formula & symmetry & system & method & remark & result \\
\hline
silicon-rich hydrogenated amorphous silicon nitride (SiN:H) with 13% H (modelled as Si52N56H16) & - & one H2O molecule, at one cell's lowest site, centred 2.16 Å from the nearest atom of the undisturbed glass, closest contact H to N 1.86 Å, at rest & r2SCAN+rVV10 & the glass is a bond-switching model; for the intact gas, which may also react with the glass & overall charge on the molecule by Bader partitioning -0.05 e; internuclear distance of the longest bond in the molecule 0.985 angstrom; maximum displacement magnitude among the glass matrix atoms 0.28 angstrom; glass strain energy 0.07 eV \\
α-cristobalite SiO$_2$(101) slab terminated by single silanols at a coverage of 4.9 nm⁻² & - & reaction O-H* + MoCl5 → O-MoCl4* + HCl, 1.63 nm² supercell, gas pressure 10 Pa & transition-state theory on optB88-vdW//r2SCAN+rVV10 & r2SCAN+rVV10 missed its lab check on sticking probabilities; a higher saddle may lie on the way; includes a surface proton's move & log k (base 10, k in s⁻¹) for the surface reaction from the adsorbed state at 250 °C 12.8 \\
anatase titanium dioxide & I4$_1$/amd, #141 & Y$_{Ti}$-F$_{O}$ complex, charge 0, atom: F with 2 Ti at 2.15 to 2.17 Å, 1 Y at 2.25 Å and 6 O at 2.67 to 2.73 Å, part of the defect & r2SCAN ΔSCF & such values missed their lab check, which had only other elements & F 1s binding energy minus that of fluorine substituting for oxygen in charge state +1 -0.37 eV; initial-state contribution to the F 1s core-level shift relative to substitutional F on the O site in charge state +1 -0.47 eV; core-hole screening contribution to the F 1s binding-energy shift with respect to substitutional F_O with charge +1 0.10 eV \\
InGaZnO$_4$ in the amorphous state & - & O atom (bonded to 1 In, 1 Ga and 2 Zn; 3.46 Å from the defect) at an O vacancy (charge 0; the missing O was bonded to 1 Ga and 3 Zn; nearest metals Zn at 1.7 Å, Zn at 1.8 Å, Ga at 1.8 Å, Zn at 2.6 Å and In at 3.4 Å) & r2SCAN & not checked against measurements; a learned potential made the glass; with the core hole its sign may differ & ΔE$_B$(O 1s, initial state) with respect to the pristine-film O average 0.75 eV; initial-state contribution to the O 1s binding energy shift, referenced to the same atom with no defect present 0.04 eV \\
F/a-Al$_2$O$_3$ at 7.2 F atoms nm⁻² & - & F atom (bonded to Al of the surface) of intact adsorbed NF3, at a coverage of 0.90/nm² & r2SCAN ΔSCF on r2SCAN+rVV10 geometries & not checked against measurements; one small patch, and a learned potential made the glass; the surface is metastable, as it has a lower form; partly dissociated, with a bond stretched by over 18%; at best metastable, as a reacted form is lower & F 1s XPS shift due to initial-state effects, relative to N-bound F in NF$_3$ vapor 0.48 eV \\
H-terminated Ge(111) (one H per top Ge atom) with 7.2 H per nm² replaced by I & - & periodic surface cell, 1.25 nm² in area & r2SCAN+rVV10 & - & Q$_{Bader}$ (mean) of added I bound to 1 Ge -0.28 e; d(I-Ge), mean for added I bonded to 1 Ge 2.518 angstrom \\
a free-standing (111) film of 2 cation layers cut from polar orthorhombic (Pca21) HfO2 & - & polar axis c, 1×2 cell, with 1 × (O²⁻ added on the positive face and O²⁻ taken off on the negative face) per 90 Å² cell, faces named by its polarization as cut & r2SCAN+rVV10 & not checked against measurements; the film left that phase as it relaxed, and what it became depends on the search; the k-mesh can miss a band edge & ionization potential E$_{vac}$ − E$_{VBM}$ at the positively polarized surface 6.76 eV; ionization energy of the negative polar surface 7.24 eV; P+ surface electron affinity 2.21 eV; E$_{vac}$ − E$_{CBM}$ at the negative polar face 2.69 eV; theoretical energy gap (counting any surface states) 4.55 eV \\
the W adatom on bcc W(111) & - & ideal cut & r2SCAN & this method missed its lab check; this ideal face wouldn't be stable in equilibrium & migration energy barrier 2.61 eV \\
Ti(C2H5)CpCl2 adsorbed on Al-terminated Al3Ti(110) & - & - & rev-vdW-DF2 & a bond is so stretched that an adsorbate may be little more than its pieces & Bader net charge Q$_{ads}$ -1.85 e; work function change upon adsorption at one adsorbate per 1.87 nm² -0.19 eV; harmonic ν$_{max}$ of the adsorbate 3135 cm-1 \\
atomic Cl adsorbed on Si(111), with one H on each top Si atom & - & surface coverage 0.87 /nm² & rev-vdW-DF2//r2SCAN+rVV10 & not checked against measurements; a bond of the surface opens & adsorption energy, negative when adsorption is favourable -1.60 eV; adsorption energy per half Cl$_2$ molecule consumed, free Cl$_2$ as reference -0.19 eV \\
monoclinic (P21/c) Hf0.5Zr0.5O2 with Be on 6.25% of the cation sites and compensating vacancies on 3.12% of the O sites & - & stress-free, one quasi-random Hf15Zr15Be2O62 cell & LDA & not checked against measurements & min(a$_{pc}$, b$_{pc}$, c$_{pc}$) 5.082 angstrom; intermediate pseudocubic lattice parameter 5.120 angstrom; largest pseudocubic lattice parameter 5.256 angstrom \\
the reaction Ru(OH)F4* → RuOF4* + H* on Ru(0001) & - & - & r2SCAN+rVV10//rev-vdW-DF2 & this method puts whole depositions too far uphill & reaction energy E$_{rxn}$, non-interacting separate adsorbates -0.13 eV \\
oxygen vacancy with incorporated hydrogen near the interface between amorphous HfO$_2$ and the amorphous InGa$_3$Zn$_2$O$_8$ beneath it & - & at a depth of 0.1 Å in amorphous HfO$_2$ from interface 2 & r2SCAN & one site in one model; shallow levels aren't counted; the passivant doesn't stay bonded at the defect; a nearby site is lower; a lower state of another sort isn't counted & thermodynamically stable charge state for all Fermi levels in the gap of amorphous InGa$_3$Zn$_2$O$_8$ 3 e \\
amorphous Si$_3$N$_4$ surface with 4.3 NH$_2$ and 4.3 NH groups per nm² & - & surface N atom (bonded to H and Si, and to O of the adsorbate; 0.6 Å below the adsorbate-free surface's top heavy atom) beside adsorbed atomic O, at a coverage of 0.86/nm² & r2SCAN on r2SCAN+rVV10 geometries & one small patch, and a learned potential made the glass; the surface is metastable, as it has a lower form; a bond of the surface opens; less sure, as electrons probably drifted into a level that the hole pulls down & final-state partial charge on N from Bader analysis, including the charge of the core hole -0.91 e \\
reaction Ir(cyclo[CCH2CH2CHCHCH2CH2CH])* → Ir* + cyclo[CCH2CH2CHCHCH2CH2CH]* on Ir(111) precovered with 3.9 C per nm² & - & slab area 1.03 × 10⁻¹⁴ cm² per cell & r2SCAN+rVV10//rev-vdW-DF2 & the same calculation in rev-vdW-DF2 missed its lab check on clean surfaces' barriers; the layer rearranges into a higher form than its reference, and a lower one may exist; the search may have missed a lower arrangement of the layer; a lower path may have been missed; DFT didn't follow the whole path & E$_a$ from the adsorbed reactant 2.36 eV; reverse barrier height, E$_b$,rev, from products at infinite separation on the surface 0.77 eV \\
clean GaN(10$\bar{1}$0) surface & - & reaction Be (adatom) + Ga (top layer) → Be (top layer) + Ga (adatom) (incorporation of an adatom), slab model with a 1.32 nm² lateral cell & HSE06-D3(BJ)//r2SCAN+rVV10 & not checked against measurements & E$_{incorp}$ (negative if energetically favourable) -2.00 eV \\
RhB (rhodium monoboride) & P6$_3$/mmc, #194 & - & RPBE//rev-vdW-DF2 & not checked against measurements & formation energy per atom -0.40 eV per atom \\
gas-phase reaction Ti(N(CH3)2)3Cp → Ti(CH3NCH2)(N(CH3)2)Cp + HN(CH3)2 & - & - & transition-state theory on PBE0-D3(BJ) with Lindemann falloff & the same calculation in ωB97M-V missed its lab check on main-group rates; the saddle lies below the separated products & log10 of the first-order rate constant in s⁻¹ at 300 °C under 100 Pa of N$_2$ 2.1 \\
CuAl$_2$ (copper dialuminide) & I4/mcm, #140 & unsupported 0.57-nm-thick nanosheet with (110) faces, made, ordered hydrogen adsorption at 4.9 atoms/nm² on the upper face of a slab of 5 atomic planes, each side ending in Al initially 1.35 Å from the Al plane beneath & RPBE on rescaled r2SCAN geometries & - & N(E$_F$) per atom of the conductor 0.545 states/(eV atom) \\
anatase TiO2 with 1 Zn for Ti and 1 interstitial Zn in 8 formula units & - & lowest arrangement found, stress-free, space group P1, the ideal anatase cell's axes a ≤ b & LDA & not checked against measurements & lattice constant a 3.769 angstrom; unit cell parameter b 3.855 angstrom; lattice parameter c 9.396 angstrom; V$_{cell}$/Z 34.13 Å^3; largest deviation of α, β or γ from 90° 0.2 degrees \\
TiN(100) (clean surface) & - & inhibitor layer of acetic acid (bound by AcOH → C2H3O2* + ½ H2), 1.78 nm² of surface per supercell & r2SCAN+rVV10 & this method missed its lab check on layers' densities and losses & number of molecules per unit area at saturation (until sites run out or further molecules gain over 1.5 eV less than the first) 5.6 molecules per nm² \\
an O vacancy with added 2 H near the interface of amorphous Al2O3 on amorphous InGaZnO4 & - & 0.4 Å into the amorphous Al2O3 from interface 2 & HSE06 & one site in one model & net spin magnetic moment in charge state +1 1 μB; maximum Hirshfeld spin moment on a single atom (In), charge state +1 0.38 μB \\
wurtzite zinc oxide & - & V$_{O}$, spin magnetic moments of 0 and 1 μB in charge states +2 and +1, respectively & HSE06 + one-dimensional multiphonon theory & one charge is never the lowest (negative U); from an extrapolated curve; near or past the s-wave limit, so it only shows fast capture; such values missed their lab check badly, and real capture can be far faster & electron-capture cross section of the +2 charge state at 300 K, direct multiphonon process 2.3e-12 cm²; electron-capture cross section of the +2 charge state at 150 K, direct multiphonon process 2.3e-12 cm²; electron-capture cross section of the +2 charge state at 450 K, direct multiphonon process 2e-12 cm²; C$_n$ (300 K, direct multiphonon capture, defect charge q = +2 before capture) 5.4e-05 cm³/s; E$_σ$ for electron capture near 300 K, initial charge state q = +2 -0.01 eV \\
3C-SiC & F-43m & B on C's site next to B on C's site, in its lowest form at each charge & HSE06 & not checked against measurements & change in defect formation energy at -1.5% volumetric strain under hydrostatic deformation, charge state 0 181 meV; change in defect formation energy at +1.5% volumetric strain under hydrostatic deformation, charge state 0 -182 meV; ΔE$_f$ at -2% biaxial strain in the (001) plane, lowest-energy defect orientation, q = 0 -51 meV; ΔE$_f$ at +2% biaxial strain in the (001) plane, lowest-energy defect orientation, q = 0 -490 meV; strain-induced shift in formation energy for the lowest-energy defect orientation, uniaxial stress along [110], -1% strain, q = 0 -147 meV; strain-induced shift in formation energy for the lowest-energy defect orientation, uniaxial stress along [110], +1% strain, q = 0 -132 meV \\